BN (F-43m), +0.5% biaxial strain in the (001) plane by PBEsol → longitudinal acoustic velocity (polycrystalline average) 15.94 km/s, isotropic aggregate VS 10.48 km/s, θD^el 1890 K [observed: unstrained BN (zinc blende, F-43m): longitudinal speed of sound = 16420 m/s (average calculated from measured elastic moduli), transverse speed of sound = 11200 m/s (orientational average, inelastic X-ray scattering); unstrained BN (zincblende, F-43m): Debye temperature = 1700 K (derived from infrared spectrum, infrared spectroscopy)]